First-principles data

Compound, Theory, Remark, Segregation energy relative to the most stable site in bulk Mo (negative = favourable) [eV]
F diffusion along the Σ3 (112)[1-10] symmetric tilt grain boundary in bcc Mo, RPBE, the same calculation in r2SCAN missed its lab check, -0.71